DFT results

According to HSE06 on r2SCAN geometries, F-43m AlP with [Zn_Al] = 1.5×10²¹ cm⁻³ (6.25% of Al sites) (neutral dopants in a periodic supercell, undoped r2SCAN lattice parameters, without SOC) (remark: not checked against measurements) has a valence band maximum minus Fermi energy for the pristine crystal with an equal number of holes in the rigid-band picture of 0.216 eV and a rigid-band DOS at E_F of the host at the same p-type carrier concentration of 1e+22 per eV per cm³. At the HSE06 on r2SCAN geometries level, Cd-substituted GaAlAs2 (P-4m2, 12.5% of the Al sublattice, dopant concentration 1.4×10²¹ cm⁻³) (non-SOC calculation, ordered alloy host at its undoped r2SCAN lattice constants, periodic neutral impurity array) (remark: not checked against measurements) shows a valence band maximum minus Fermi energy for the pristine crystal with an equal number of holes in the rigid-band picture of 0.292 eV and a rigid-band DOS at E_F of the host at the same p-type carrier concentration of 7.4e+21 per eV per cm³. According to TASK on r2SCAN geometries, Na-substituted ZnSe (F-43m, 1.56% Na occupancy on the Zn site, 3.4×10²⁰ cm⁻³) (neutral dopants in a periodic supercell, undoped r2SCAN lattice parameters, without SOC) (remark: not checked against measurements) has a Fermi level position below the valence band maximum of the undoped host at the same hole concentration with a jellium background of 0.092 eV. According to r²SCAN, F-43m AlSb with [Ge_Sb] = 1.1×10²¹ cm⁻³ (6.25% of Sb sites) (neutral dopant repeated periodically, cell clamped at the dopant-free r2SCAN+rVV10 lattice, SO coupling ignored) (remark: not checked against measurements) has a valence band maximum minus Fermi energy for the pristine crystal with an equal number of holes in the rigid-band picture of 0.272 eV and a rigid-band DOS at E_F of the host at the same p-type carrier concentration of 6.2e+21 per eV per cm³. According to r²SCAN, Be-substituted InSb (F-43m, 6.25% Be occupancy on the In site, 9.0×10²⁰ cm⁻³) (neutral dopant repeated periodically, cell clamped at the dopant-free r2SCAN+rVV10 lattice, SO coupling ignored) (remark: not checked against measurements) has a hole Fermi energy measured down from the top of the valence band of 0.296 eV and an E_CBM − E_F of 0.461 eV. At the TASK on r2SCAN geometries level, CdTe (F-43m) with As on 1.56% of the Te sites (2.3×10²⁰ cm⁻³) (periodic array of neutral dopants, at the undoped r2SCAN+rVV10 lattice, no spin-orbit coupling) (remark: not checked against measurements) shows a hole Fermi energy measured down from the top of the valence band of 0.074 eV and an E_CBM − E_F of 2.005 eV. At the HSE06 on r2SCAN+rVV10 geometries level, Nb-doped 2H-MoTe2 (P63/mmc) with 4.17% of Mo sites substituted (5.4×10²⁰ cm⁻³) (bulk layered structure, periodically repeated neutral impurities, r2SCAN+rVV10 lattice of the pure host, spin-orbit coupling not included) (remark: not checked against measurements; the sampled k-points may miss some valleys) shows a Fermi level position below the valence band maximum of the undoped host at the same hole concentration with a jellium background of 0.146 eV. At the r2SCAN on r2SCAN+rVV10 geometries level, 2H-MoS2 (P63/mmc) with Zr on 12.5% of the Mo sites (2.3×10²¹ cm⁻³) (bulk layered crystal, periodic array of neutral dopants, at the undoped r2SCAN+rVV10 lattice, no spin-orbit coupling) (remark: not checked against measurements) shows a valence band maximum minus Fermi energy for the pristine crystal with an equal number of holes in the rigid-band picture of 0.880 eV and a rigid-band DOS at E_F of the host at the same p-type carrier concentration of 1.8e+22 per eV per cm³.